Relaxed structures from a DFT study of these cases:
- an O vacancy with added 2 H near the interface of SiO2 on the polar faces of 4H-SiC
- an O vacancy near the interface of SiO2 on the polar faces of 4H-SiC

They can include metastable forms and reference structures, such as a clean host or a free molecule. Learned potentials proposed many of the starting structures, and made any amorphous part.

A periodic cell (C91H10O62Si120, charge +2), relaxed in r2SCAN:
283
Lattice="11.0972 0 0 -0.4268 11.089 0 -0.8096 0.6209 25.9901" pbc="T T T"
C 4.055 4.639 0.499
C 3.171 7.632 0.621
C 7.96 1.045 0.738
C 4.93 1.642 0.654
C 0.973 5.307 0.727
C 6.157 6.867 0.693
C 8.276 9.034 0.695
C 10.85 0.12 0.763
C 1.885 2.388 0.762
C 10.012 3.06 0.785
C 7.034 3.897 0.773
C 9.184 6.074 0.815
C 0.185 8.296 0.8
C 5.304 9.823 0.784
C 2.317 10.567 0.756
Si 3.623 2.905 1.24
Si 2.754 5.86 1.17
Si 6.598 2.183 1.349
Si 5.738 5.135 1.29
Si 4.879 8.092 1.332
Si 1.897 8.826 1.342
Si 7.034 10.328 1.274
Si 1.46 0.668 1.382
Si 0.607 3.586 1.386
Si 8.737 4.326 1.393
Si -0.223 6.593 1.435
Si 7.854 7.327 1.35
Si 9.985 9.506 1.377
Si 4.034 11.048 1.366
Si 9.633 1.373 1.498
C 2.757 5.852 3.126
C 6.601 2.16 3.237
C 3.626 2.908 3.167
C 5.734 5.12 3.194
C 7.881 7.328 3.234
C 4.885 8.08 3.217
C 1.912 8.814 3.232
C 7.041 10.32 3.194
C 4.04 11.045 3.245
C 1.475 0.677 3.263
C 9.609 1.397 3.333
C 0.625 3.618 3.265
C 8.742 4.365 3.265
C -0.215 6.581 3.289
C 10.006 9.53 3.26
Si 5.317 3.396 3.843
Si 2.348 4.136 3.822
Si 4.456 6.35 3.823
Si 6.599 8.58 3.837
Si 6.178 0.438 3.862
Si 3.192 1.187 3.859
Si 0.218 1.905 3.922
Si 8.306 2.642 3.892
Si 10.452 4.854 3.893
Si 7.445 5.604 3.854
Si 1.504 7.082 3.851
Si 9.589 7.813 3.888
Si 3.614 9.315 3.866
Si 0.626 10.035 3.881
Si 8.734 10.76 3.9
C 5.326 3.392 5.749
C 2.356 4.137 5.739
C 4.467 6.355 5.733
C 6.603 8.577 5.742
C 6.183 0.429 5.76
C 3.197 1.184 5.767
C 0.214 1.908 5.801
C 8.31 2.643 5.778
C 10.456 4.861 5.776
C 7.455 5.608 5.751
C 1.506 7.086 5.753
C 9.597 7.819 5.776
C 3.62 9.315 5.766
C 0.634 10.041 5.781
C 8.737 10.766 5.786
Si 1.496 0.68 6.407
Si 9.593 1.406 6.39
Si 6.599 2.15 6.38
Si 3.627 2.905 6.388
Si 0.654 3.64 6.383
Si 8.741 4.373 6.375
Si 5.743 5.124 6.362
Si 2.777 5.856 6.383
Si -0.203 6.591 6.373
Si 7.878 7.34 6.365
Si 4.898 8.079 6.373
Si 1.921 8.811 6.393
Si 10.024 9.544 6.402
Si 7.028 10.289 6.398
Si 4.051 11.038 6.393
C 7.881 7.349 8.25
C 1.5 0.684 8.307
C 9.598 1.405 8.272
C 6.6 2.143 8.273
C 3.633 2.901 8.298
C 0.663 3.642 8.27
C 8.749 4.374 8.26
C 5.745 5.128 8.254
C 2.779 5.857 8.29
C -0.194 6.599 8.257
C 4.905 8.081 8.279
C 1.927 8.815 8.294
C 10.031 9.552 8.296
C 7.033 10.295 8.3
C 4.054 11.036 8.3
Si 7.012 3.876 8.842
Si 9.182 6.131 8.832
Si 7.895 0.933 8.919
Si 4.903 1.667 8.943
Si 1.93 2.416 8.929
Si 10.058 3.123 8.855
Si 4.054 4.625 8.921
Si 1.072 5.363 8.911
Si 6.183 6.848 8.893
Si 3.208 7.582 8.92
Si 0.218 8.318 8.908
Si 8.317 9.063 8.91
Si 5.328 9.801 8.93
Si 2.354 10.54 8.929
Si -0.641 11.282 8.919
C 10.072 3.113 10.726
C 7.007 3.87 10.702
C 9.185 6.138 10.689
C 7.903 0.94 10.842
C 1.933 2.426 10.85
C 4.062 4.627 10.842
C 1.074 5.36 10.83
C 6.189 6.849 10.803
C 3.216 7.586 10.837
C 0.22 8.316 10.809
C 8.323 9.065 10.817
C 2.359 10.546 10.837
C -0.635 11.293 10.828
C 4.906 1.668 10.89
C 5.334 9.804 10.852
Si 8.755 4.374 11.109
Si 1.506 0.697 11.434
Si 6.633 2.186 11.449
Si 5.795 5.113 11.399
Si -0.233 6.581 11.4
Si 7.907 7.319 11.395
Si 1.923 8.817 11.432
Si 10.042 9.56 11.412
Si 9.613 1.442 11.456
Si 3.626 2.919 11.503
Si 0.627 3.64 11.455
Si 2.785 5.862 11.456
Si 4.923 8.077 11.47
Si 7.048 10.298 11.45
Si 4.054 11.021 11.505
C 8.762 4.362 12.841
C 1.52 0.702 13.322
C 5.842 5.104 13.302
C -0.256 6.554 13.312
C 7.928 7.294 13.305
C 1.911 8.817 13.318
C 10.051 9.577 13.298
C 6.654 2.204 13.398
C 0.59 3.643 13.422
C 2.804 5.877 13.374
C 4.942 8.072 13.429
C 7.056 10.296 13.355
C 9.612 1.467 13.458
C 3.612 2.943 13.493
C 4.066 11.009 13.486
Si 10.231 4.818 13.849
Si 7.666 5.468 13.811
Si 8.393 2.899 13.883
Si 4.567 6.319 13.926
Si 1.446 7.092 13.907
Si 9.627 7.83 13.864
Si 0.654 10.06 13.908
Si 6.239 0.462 13.979
Si 3.204 1.182 14.001
Si 0.248 1.899 14.006
Si 5.378 3.434 13.964
Si 2.267 4.215 14.04
Si 6.684 8.54 13.974
Si 8.765 10.789 13.953
Si 3.585 9.226 14.058
C 8.771 4.441 15.159
H 1.283 7.163 15.356
O 9.562 7.946 15.507
O 6.29 0.575 15.64
O 5.518 3.616 15.635
O 4.766 6.176 15.58
O 6.995 8.577 15.622
O 0.729 10.237 15.566
O 8.757 10.524 15.603
O 3.008 1.107 15.711
O 0.426 1.68 15.693
O 2.012 4.471 15.671
O 3.354 8.952 15.688
Si 8.501 8.999 16.139
H 8.834 4.523 16.24
Si 1.517 0.572 16.259
Si 5.132 4.919 16.512
H 4.122 1.439 16.822
H 10.107 1.692 16.859
Si 2.36 5.13 17.106
O 2.4 6.74 17.137
Si 3.06 8.228 17.118
Si 6.386 0.727 17.213
O 3.856 4.575 17.45
O 4.829 1.51 17.573
O 9.659 1.538 17.709
H 7.561 4.131 17.72
O 6.241 5.213 17.686
O 8.722 8.924 17.722
O 4.522 8.101 17.806
O 1.631 0.43 17.863
O 5.98 10.377 17.932
O 2.099 9.117 18.074
Si 8.224 1.908 18.265
O 8.238 3.715 18.329
O 1.453 4.538 18.313
O 8.82 6.371 18.647
Si 5.521 8.987 18.686
Si 8.36 7.926 18.928
Si 1.436 10.302 18.952
Si 4.473 2.191 19.134
O 6.753 8.024 19.08
O 2.935 2.547 19.23
Si 5.738 5.02 19.283
O 5.44 3.425 19.384
Si 8.535 5.036 19.496
Si 1.821 3.662 19.634
O 0.01 9.977 19.617
H 4.672 5.899 19.729
O 8.076 1.451 19.779
O 5.007 1.009 20.044
O 4.774 9.436 20.029
O 0.505 2.878 20.148
O 7.088 5.194 20.174
O 2.451 10.665 20.185
O 9.1 8.408 20.257
O 9.686 4.585 20.46
Si 4.009 10.699 20.661
Si 10.065 9.591 20.798
O 2.39 4.584 20.854
O 9.115 10.84 21.199
Si 8.609 1.064 21.279
Si -0.54 3.449 21.261
O 9.538 2.311 21.724
O 1.021 6.654 21.724
O -0.228 8.998 22.058
O 7.283 0.899 22.18
Si 1.61 5.205 22.161
O 4.451 10.741 22.196
O 0.337 4.18 22.41
Si 0.203 7.609 22.761
Si 5.579 11.517 23.094
O 9.967 6.774 23.19
O 2.489 5.44 23.488
O 5.21 1.577 23.848
O 1.176 7.894 24.017
O 8.831 4.461 24.09
O 4.118 3.704 24.221
O 9.77 2.049 24.317
O 5.04 6.007 24.283
O 3.946 8.217 24.258
O 6.684 8.237 24.272
O 2.364 10.122 24.318
O 8.684 10.409 24.314
O 6.129 10.616 24.285
O -0.012 11.245 24.326
O 2.615 1.592 24.363
Si 9.585 5.876 24.483
Si 3.658 5.172 24.607
Si 4.062 2.216 24.772
Si 5.316 7.519 24.818
Si 2.448 8.573 24.766
Si 7.313 9.667 24.836
Si 1.488 11.328 24.907
Si 9.626 11.641 24.895
Si 8.797 3.13 25.055
O 7.452 2.135 25.323
O -0.091 5.675 25.281
O 8.547 6.769 25.353
H 0.995 3.021 25.657
H 6.257 4.504 25.668
H -0.645 8.872 25.694
H 4.459 10.455 25.682

A periodic cell (C91H10O62Si120, charge +2), relaxed in r2SCAN:
283
Lattice="11.0972 0 0 -0.4268 11.089 0 -0.8096 0.6209 25.9901" pbc="T T T"
C 4.053 4.636 0.504
C 3.169 7.629 0.622
C 7.955 1.039 0.738
C 4.921 1.641 0.661
C 0.969 5.303 0.725
C 6.155 6.864 0.694
C 8.276 9.027 0.701
C 10.844 0.118 0.756
C 1.883 2.386 0.761
C 10.011 3.052 0.777
C 7.03 3.892 0.771
C 9.181 6.068 0.814
C 0.182 8.292 0.799
C 5.299 9.82 0.788
C 2.312 10.563 0.755
Si 3.618 2.904 1.245
Si 2.75 5.857 1.17
Si 6.594 2.179 1.349
Si 5.736 5.131 1.291
Si 4.876 8.088 1.333
Si 1.894 8.821 1.342
Si 7.03 10.322 1.275
Si 1.456 0.666 1.379
Si 0.603 3.582 1.383
Si 8.735 4.32 1.388
Si -0.226 6.588 1.433
Si 7.852 7.32 1.352
Si 9.984 9.502 1.376
Si 4.028 11.045 1.368
Si 9.628 1.369 1.496
C 2.754 5.85 3.125
C 6.598 2.157 3.236
C 3.622 2.906 3.169
C 5.732 5.117 3.193
C 7.879 7.324 3.234
C 4.882 8.077 3.218
C 1.909 8.811 3.231
C 7.038 10.316 3.194
C 4.036 11.042 3.245
C 1.471 0.674 3.26
C 9.606 1.394 3.331
C 0.621 3.615 3.262
C 8.739 4.361 3.262
C -0.217 6.578 3.287
C 10.004 9.528 3.258
Si 5.314 3.394 3.843
Si 2.344 4.134 3.822
Si 4.453 6.347 3.822
Si 6.596 8.576 3.837
Si 6.175 0.435 3.861
Si 3.188 1.185 3.858
Si 0.215 1.902 3.92
Si 8.303 2.639 3.89
Si 10.449 4.851 3.89
Si 7.443 5.6 3.853
Si 1.502 7.079 3.85
Si 9.587 7.811 3.887
Si 3.611 9.312 3.865
Si 0.624 10.033 3.88
Si 8.731 10.757 3.898
C 5.323 3.391 5.747
C 2.353 4.136 5.738
C 7.453 5.605 5.748
C 4.464 6.353 5.731
C 6.6 8.575 5.74
C 6.18 0.427 5.758
C 3.194 1.183 5.765
C 0.212 1.907 5.799
C 8.308 2.641 5.775
C 10.453 4.86 5.773
C 1.504 7.085 5.751
C 9.595 7.818 5.773
C 3.618 9.314 5.764
C 0.632 10.04 5.779
C 8.735 10.765 5.783
Si 1.493 0.679 6.405
Si 9.591 1.405 6.388
Si 6.597 2.149 6.378
Si 3.624 2.904 6.386
Si 0.651 3.639 6.381
Si 8.739 4.372 6.373
Si 5.741 5.122 6.36
Si 2.774 5.855 6.381
Si -0.205 6.59 6.371
Si 7.876 7.338 6.363
Si 4.896 8.078 6.371
Si 1.919 8.81 6.391
Si 10.022 9.543 6.4
Si 7.026 10.288 6.395
Si 4.048 11.036 6.39
C 7.879 7.348 8.246
C 1.498 0.685 8.305
C 9.596 1.405 8.268
C 6.598 2.143 8.269
C 3.63 2.901 8.295
C 0.661 3.642 8.267
C 8.748 4.374 8.257
C 5.743 5.128 8.251
C 2.776 5.858 8.287
C -0.196 6.598 8.254
C 4.903 8.081 8.275
C 1.925 8.815 8.291
C 10.029 9.552 8.293
C 7.031 10.295 8.296
C 4.051 11.036 8.298
Si 7.011 3.877 8.839
Si 9.18 6.131 8.83
Si 7.892 0.933 8.916
Si 4.901 1.668 8.938
Si 1.927 2.417 8.926
Si 10.056 3.123 8.853
Si 4.052 4.626 8.916
Si 1.069 5.362 8.91
Si 6.182 6.848 8.89
Si 3.206 7.582 8.918
Si 0.216 8.317 8.905
Si 8.315 9.062 8.906
Si 5.327 9.801 8.925
Si 2.352 10.54 8.925
Si -0.643 11.282 8.915
C 10.071 3.114 10.723
C 7.007 3.872 10.698
C 9.184 6.141 10.686
C 7.901 0.941 10.837
C 1.931 2.428 10.849
C 4.061 4.631 10.836
C 1.072 5.36 10.828
C 6.188 6.851 10.797
C 3.215 7.587 10.833
C 0.218 8.315 10.805
C 8.32 9.066 10.812
C 5.334 9.804 10.847
C 2.356 10.547 10.835
C -0.638 11.294 10.824
C 4.904 1.671 10.884
Si 8.755 4.377 11.109
Si 1.5 0.698 11.425
Si 6.633 2.19 11.446
Si 5.795 5.116 11.395
Si -0.235 6.58 11.401
Si 7.904 7.32 11.394
Si 1.922 8.815 11.427
Si 10.039 9.56 11.404
Si 7.048 10.3 11.448
Si 9.609 1.445 11.453
Si 3.627 2.926 11.492
Si 0.622 3.642 11.457
Si 2.782 5.863 11.454
Si 4.923 8.078 11.468
Si 4.057 11.021 11.491
C 8.765 4.367 12.839
C 1.514 0.703 13.327
C 5.839 5.109 13.289
C -0.257 6.554 13.312
C 7.926 7.295 13.3
C 1.911 8.817 13.315
C 10.048 9.578 13.285
C 9.607 1.469 13.45
C 6.652 2.21 13.385
C 0.586 3.645 13.426
C 2.803 5.879 13.368
C 4.942 8.076 13.424
C 7.054 10.3 13.35
C 3.614 2.951 13.493
C 4.069 11.011 13.477
Si 7.662 5.467 13.812
Si 3.209 1.187 13.913
Si 8.386 2.907 13.884
Si 10.22 4.82 13.865
Si 4.567 6.32 13.926
Si 1.444 7.09 13.909
Si 9.624 7.829 13.857
Si 0.647 10.05 13.893
Si 8.763 10.791 13.947
Si 6.247 0.473 13.982
Si 0.232 1.907 14.005
Si 5.389 3.445 13.97
Si 2.261 4.225 14.045
Si 6.686 8.544 13.976
Si 3.587 9.225 14.053
C 8.746 4.432 15.167
H 1.292 7.165 15.359
O 9.569 7.954 15.493
O 6.29 0.592 15.63
O 5.547 3.64 15.623
O 4.763 6.18 15.568
O 7.005 8.588 15.619
O 0.71 10.219 15.56
O 8.776 10.528 15.591
O 2.959 1.087 15.699
O 0.402 1.677 15.699
O 2 4.487 15.67
O 3.353 8.974 15.684
Si 8.513 9.007 16.138
Si 1.415 0.54 16.279
H 8.734 4.486 16.252
H 3.683 1.286 16.366
Si 5.176 4.94 16.523
Si 2.397 5.133 17.105
O 2.445 6.75 17.14
Si 3.093 8.242 17.121
Si 6.323 0.796 17.211
H 10.067 1.542 17.192
O 3.876 4.541 17.413
O 4.831 1.484 17.59
O 6.23 5.337 17.679
O 8.767 8.924 17.711
O 4.552 8.16 17.804
O 1.604 0.438 17.865
O 6.042 10.422 17.914
O 9.536 1.274 17.956
O 2.119 9.137 18.068
Si 8.149 2.023 18.27
O 1.506 4.543 18.322
O 8.413 3.614 18.456
O 8.865 6.357 18.584
Si 5.589 9.03 18.658
Si 8.404 7.891 18.895
Si 1.484 10.322 18.959
Si 4.539 2.207 19.055
O 6.799 8.047 19.058
O 3.001 2.55 19.28
O 5.522 3.43 19.327
Si 5.826 5.035 19.255
Si 8.591 4.971 19.392
Si 1.88 3.67 19.645
O 0.085 9.996 19.671
H 4.734 5.848 19.776
O 7.797 1.371 19.868
H 6.807 1.273 20.031
O 4.868 9.495 20.02
O 5.145 1.081 20.082
O 0.542 2.9 20.133
O 7.172 5.2 20.139
O 2.548 10.748 20.127
O 9.144 8.408 20.223
O 9.76 4.711 20.456
Si 4.09 10.747 20.643
Si 10.09 9.581 20.791
O 2.415 4.603 20.872
Si -0.525 3.524 21.198
O 9.131 10.855 21.168
Si 8.637 1.054 21.365
O 9.513 2.366 21.588
O 1.027 6.667 21.736
O -0.246 9.005 22.083
Si 1.614 5.213 22.166
O 4.485 10.764 22.194
O 7.318 0.905 22.266
O 0.347 4.179 22.404
Si 0.195 7.609 22.77
Si 5.577 11.514 23.146
O 9.962 6.772 23.196
O 2.478 5.45 23.505
O 5.206 1.575 23.883
O 1.164 7.9 24.03
O 8.828 4.452 24.087
O 4.106 3.701 24.223
O 9.74 2.026 24.273
O 5.035 6.001 24.289
O 3.944 8.216 24.259
O 6.683 8.226 24.272
O 2.366 10.122 24.318
O 8.676 10.397 24.307
O 6.118 10.598 24.322
O -0.017 11.24 24.324
O 2.605 1.59 24.367
Si 9.581 5.868 24.48
Si 3.651 5.171 24.611
Si 4.045 2.22 24.786
Si 5.313 7.513 24.818
Si 2.445 8.571 24.767
Si 7.315 9.647 24.847
Si 1.483 11.323 24.906
Si 9.618 11.632 24.889
Si 8.794 3.118 25.045
O 7.451 2.122 25.324
O -0.096 5.665 25.281
O 8.543 6.761 25.353
H 0.996 3.021 25.655
H 6.252 4.5 25.666
H -0.645 8.867 25.693
H 4.449 10.45 25.688

A periodic cell (C91H10O62Si120, charge +2), relaxed in r2SCAN:
283
Lattice="11.0972 0 0 -0.4268 11.089 0 -0.8096 0.6209 25.9901" pbc="T T T"
C 4.051 4.633 0.502
C 3.166 7.628 0.624
C 7.949 1.038 0.738
C 4.921 1.634 0.655
C 0.965 5.301 0.724
C 6.152 6.862 0.696
C 8.275 9.023 0.708
C 10.84 0.116 0.757
C 1.878 2.384 0.76
C 10.006 3.05 0.775
C 7.026 3.891 0.773
C 9.178 6.065 0.816
C 0.179 8.291 0.8
C 5.294 9.817 0.791
C 2.308 10.562 0.755
Si 3.615 2.901 1.243
Si 2.747 5.855 1.169
Si 5.732 5.13 1.294
Si 4.872 8.086 1.337
Si 1.89 8.82 1.345
Si 7.026 10.32 1.277
Si 1.453 0.665 1.381
Si 6.59 2.178 1.351
Si 0.599 3.58 1.383
Si 8.73 4.318 1.39
Si -0.23 6.587 1.434
Si 7.849 7.317 1.358
Si 9.982 9.501 1.382
Si 4.024 11.043 1.37
Si 9.623 1.367 1.496
C 2.749 5.85 3.124
C 6.593 2.157 3.237
C 3.618 2.905 3.166
C 5.727 5.117 3.194
C 7.875 7.324 3.238
C 4.877 8.077 3.22
C 1.905 8.811 3.232
C 7.034 10.316 3.194
C 4.032 11.042 3.246
C 1.466 0.674 3.26
C 9.6 1.394 3.33
C 0.616 3.615 3.261
C 8.735 4.361 3.263
C -0.222 6.578 3.288
C 10.001 9.528 3.261
Si 5.309 3.394 3.844
Si 2.339 4.134 3.822
Si 4.448 6.347 3.825
Si 6.591 8.577 3.84
Si 6.17 0.436 3.863
Si 3.183 1.185 3.86
Si 0.21 1.903 3.921
Si 8.298 2.639 3.892
Si 10.445 4.851 3.892
Si 7.438 5.599 3.856
Si 1.497 7.079 3.852
Si 9.583 7.811 3.89
Si 3.607 9.313 3.868
Si 0.62 10.033 3.883
Si 8.727 10.758 3.9
C 5.318 3.393 5.748
C 2.348 4.138 5.737
C 7.447 5.607 5.75
C 4.459 6.355 5.732
C 6.595 8.577 5.741
C 6.175 0.429 5.759
C 3.189 1.185 5.765
C 0.207 1.908 5.798
C 8.303 2.644 5.775
C 10.448 4.862 5.773
C 1.499 7.086 5.752
C 9.59 7.819 5.775
C 3.613 9.315 5.765
C 0.627 10.041 5.78
C 8.73 10.767 5.784
Si 1.488 0.681 6.407
Si 9.586 1.408 6.389
Si 6.591 2.151 6.38
Si 3.618 2.906 6.388
Si 0.646 3.641 6.382
Si 8.734 4.375 6.375
Si 5.735 5.124 6.362
Si 2.768 5.857 6.383
Si -0.21 6.591 6.374
Si 7.871 7.34 6.365
Si 4.89 8.08 6.374
Si 1.914 8.812 6.394
Si 10.017 9.544 6.402
Si 7.021 10.29 6.398
Si 4.042 11.039 6.393
C 7.873 7.352 8.248
C 1.492 0.688 8.305
C 9.59 1.41 8.267
C 6.592 2.148 8.269
C 3.624 2.905 8.294
C 0.655 3.646 8.267
C 8.743 4.379 8.258
C 5.737 5.133 8.251
C 2.77 5.861 8.288
C -0.201 6.602 8.257
C 4.898 8.084 8.277
C 1.92 8.818 8.292
C 10.023 9.554 8.294
C 7.025 10.299 8.297
C 4.046 11.04 8.297
Si 7.005 3.882 8.839
Si 9.174 6.137 8.833
Si 7.887 0.939 8.915
Si 4.893 1.671 8.941
Si 1.921 2.42 8.93
Si 10.05 3.128 8.854
Si 4.046 4.629 8.92
Si 1.065 5.365 8.912
Si 6.176 6.852 8.893
Si 3.2 7.586 8.921
Si 0.212 8.321 8.908
Si 8.309 9.066 8.908
Si 5.32 9.806 8.927
Si 2.346 10.544 8.928
Si -0.65 11.286 8.914
C 10.064 3.122 10.723
C 7.001 3.882 10.695
C 9.176 6.15 10.692
C 7.894 0.95 10.834
C 1.924 2.432 10.847
C 4.054 4.633 10.837
C 1.067 5.364 10.829
C 6.181 6.857 10.802
C 3.21 7.592 10.838
C 0.215 8.321 10.809
C 8.314 9.071 10.815
C 5.327 9.812 10.848
C 2.35 10.552 10.834
C -0.648 11.299 10.817
C 4.896 1.675 10.882
Si 8.748 4.384 11.11
Si 1.491 0.703 11.43
Si 6.623 2.2 11.437
Si 5.786 5.119 11.398
Si -0.237 6.585 11.399
Si 7.895 7.328 11.399
Si 1.919 8.825 11.435
Si 10.036 9.568 11.404
Si 7.042 10.309 11.441
Si 9.605 1.452 11.451
Si 3.618 2.926 11.505
Si 0.618 3.644 11.461
Si 2.778 5.867 11.458
Si 4.917 8.086 11.468
Si 4.046 11.029 11.501
C 8.758 4.378 12.84
C 1.498 0.706 13.302
C 5.832 5.114 13.295
C -0.26 6.557 13.309
C 7.914 7.309 13.325
C 1.909 8.824 13.324
C 10.044 9.582 13.288
C 9.601 1.481 13.445
C 6.643 2.228 13.369
C 0.58 3.648 13.428
C 2.798 5.884 13.372
C 4.94 8.086 13.433
C 7.052 10.316 13.351
C 3.604 2.95 13.485
C 4.061 11.02 13.476
Si 7.652 5.467 13.819
Si 9.626 7.834 13.841
Si 6.229 0.497 13.945
Si 8.379 2.911 13.877
Si 10.219 4.821 13.864
Si 4.561 6.326 13.927
Si 1.442 7.097 13.909
Si 0.648 10.07 13.906
Si 8.769 10.809 13.935
Si 3.18 1.187 13.998
Si 0.235 1.902 14.02
Si 5.367 3.446 13.969
Si 2.263 4.217 14.042
Si 6.676 8.572 13.962
Si 3.583 9.241 14.06
C 8.739 4.433 15.166
H 1.28 7.17 15.358
O 9.567 7.933 15.489
O 6.348 0.652 15.599
O 2.959 1.083 15.642
O 5.547 3.641 15.629
O 4.767 6.192 15.574
O 0.705 10.226 15.564
O 8.8 10.547 15.592
O 0.387 1.662 15.701
O 2.006 4.48 15.668
O 6.997 8.696 15.665
O 3.402 8.943 15.705
Si 8.588 9.03 16.131
Si 1.525 0.578 16.233
H 8.728 4.482 16.252
Si 5.172 4.943 16.521
H 6.325 9.706 16.657
Si 2.389 5.113 17.103
O 2.408 6.732 17.139
Si 3.054 8.217 17.122
Si 6.347 0.87 17.161
H 10.132 1.435 17.237
O 3.881 4.567 17.431
O 6.068 10.197 17.536
O 6.242 5.356 17.666
O 8.781 8.928 17.711
O 1.613 0.441 17.848
O 4.947 1.379 17.78
O 4.495 8.085 17.888
O 9.569 1.223 18
O 2.1 9.119 18.067
Si 8.199 1.993 18.286
O 1.494 4.526 18.32
O 8.425 3.586 18.456
O 8.906 6.34 18.563
Si 5.593 8.939 18.643
Si 8.452 7.868 18.885
Si 1.5 10.345 18.929
O 6.829 8.009 19.035
Si 4.559 2.23 19.129
Si 5.846 5.064 19.244
O 3.013 2.559 19.277
O 5.537 3.469 19.327
Si 8.616 4.955 19.379
Si 1.878 3.659 19.641
O 0.12 10.017 19.69
H 4.772 5.891 19.78
O 7.783 1.346 19.87
O 5.062 9.757 19.885
H 6.799 1.356 20.087
O 0.549 2.875 20.14
O 7.202 5.22 20.118
O 2.608 10.719 20.095
O 9.177 8.399 20.209
O 5.105 1.222 20.299
O 9.776 4.69 20.448
Si 4.119 10.811 20.663
Si -0.978 9.579 20.788
O 2.407 4.596 20.869
Si -0.517 3.501 21.2
O 9.132 10.835 21.159
Si 8.64 1.028 21.378
O 9.508 2.349 21.581
O 1.024 6.652 21.744
O -0.238 8.995 22.087
Si 1.612 5.197 22.169
O 4.528 10.646 22.202
O 7.32 0.874 22.271
O 0.345 4.16 22.408
Si 0.197 7.598 22.777
O 9.957 6.769 23.197
Si 5.576 11.476 23.152
O 2.479 5.426 23.506
O 5.167 1.54 23.837
O 1.167 7.89 24.034
O 8.821 4.449 24.084
O 4.133 3.696 24.225
O 9.72 2.018 24.271
O 5.032 6.004 24.285
O 3.942 8.22 24.262
O 6.678 8.23 24.269
O 2.356 10.122 24.315
O 8.677 10.388 24.309
O -0.023 11.245 24.322
O 2.594 1.596 24.368
O 6.125 10.608 24.355
Si 9.572 5.865 24.482
Si 3.657 5.162 24.612
Si 4.044 2.21 24.777
Si 5.309 7.514 24.822
Si 2.443 8.572 24.771
Si 7.319 9.641 24.859
Si 1.476 11.325 24.908
Si 9.613 11.629 24.892
Si 8.78 3.116 25.045
O 7.429 2.131 25.321
O -0.103 5.665 25.28
O 8.534 6.758 25.353
H 0.99 3.019 25.655
H 6.248 4.499 25.668
H -0.65 8.867 25.694
H 4.442 10.446 25.691
